Computed values

Formula, Space group, Case, Theory, Density of states within about 0.4 eV of the Fermi level [states/eV per atom]
tetragonal CoFeZr4, "I422, No. 97", "Hf(Zr), substitution level 1/16", PBEsol, 1.082
hexagonal Al5InSr4Ba, "P-6m2, No. 187", "Sn(Al) (3-fold site), substitution level 1/20", r²SCAN-L, 0.571